Compound & Symmetry & Case & Functional & Remark & Result \\
\hline
ordered Fe3Sn0.5Ge0.5 & P4/mmm & - & r2SCAN & - & E_form 0.0 eV per atom \\
CoNi2 & I4/mmm & +0.5% biaxial strain in the (001) plane & PBEsol & - & V/N 10 Å³ per atom \\
calcium platinum oxide Ca3PtO4 & I4/mmm & - & HSE06 & - & density 5.779 g/cc; mean nearest-neighbour distance 2.169 Å; unit-cell edge length a 5.872 Å; unit-cell edge length c 6.321 Å; average distance from the Ca site to its first coordination shell 2.520 Å \\
ordered Ta0.75Nb0.25CoGe & P-43m & - & HSE06 & - & theoretical energy gap 1.7 eV \\
Al3In3P4As2 & P3m1 & - & r2SCAN & - & directionally averaged hole effective mass (harmonic mean) 0.281 m_e; Hill-averaged shear modulus GH 39.65 GPa; E_VRH 101.0 GPa; elastic stiffness c11 134.2 GPa; elastic stiffness c12 47.57 GPa \\
ε-Fe & - & biaxial ε∥ = -0.75%, (11-20) plane & r2SCAN & - & perpendicular strain ε⊥ along the (11-20) normal 0.485 % \\
RbVCl3 & P63/mmc & - & HSE03 & not the ground state; doubtful: it relaxed to a cell whose proportions differ from the given one's by over 8% & total magnetic moment per atom 0.6 μ_B/atom \\
sodium rubidium telluride NaRbTe & F-43m & - & PBEsol & doubtful; without LO-TO splitting & ω_max(Γ) 111 cm-1 \\